DFT results

r2SCAN shifted to the HSE06 gap + SOC run on TlSrSbI6 in P312, #149 finished: refractive index at long wavelengths = 2.35, electronic permittivity = 5.54, refractive index at 589 nm = 2.70, birefringence at long wavelengths = 0.009, birefringence at 589 nm = 0.003, onset of direct absorption at 1 per μm = 2.33 eV
DFT-r2SCAN run on Y2CuAgGa2 in P3m1, #156 finished: mean Bader basin volume (Y) = 16.0 Å³, mean Bader basin volume (Cu) = 20.1 Å³, mean Bader basin volume (Ag) = 24.3 Å³, mean Bader basin volume (Ga) = 22.3 Å³
r2SCAN+U run on CuAl2O4 in Cm finished: electrons per atom (filled shells, Cu 3d) = 9.2, band centre from the valence band top (filled shells, Cu 3d) = -3.85 eV, electrons per atom (filled shells, Al 3p) = 0.7, band centre from the valence band top (filled shells, Al 3p) = -5.05 eV, electrons per atom (filled shells, O 2p) = 5.2, band centre from the valence band top (filled shells, O 2p) = -3.97 eV
r2SCAN+rVV10 run on CsInAl2Br8 in R-3, #148 finished: mean electron effective mass = 0.52 electron masses
DFT-r2SCAN run on SrIrCu2 in R3m, #160 finished: field gradient Vzz (Sr) = -9.38 ×10²¹ V/m², field gradient's asymmetry (Sr) = 0.00, quadrupole coupling size (Sr) = 69.2 MHz, highest NQR line (Sr) = 11.5 MHz
DFT-r2SCAN run on Mo2Mn3Fe in P6_3/mmc, #194 finished: mean spins with what they induce (Mn) = 2.22 μB, mean spins with what they induce (Fe) = 1.71 μB
DFT-r2SCAN run on Ti6TaFe5 in Immm finished: states at the Fermi level per eV per atom of its element (Ti 3d) = 0.57, states at the Fermi level per eV per atom of its element (Ta 5d) = 1.10, states at the Fermi level per eV per atom of its element (Fe 3d) = 0.71
DFT-HSE06 run on CsNaRuBr6 in C2, #5 finished: calculated band gap = 1.78 eV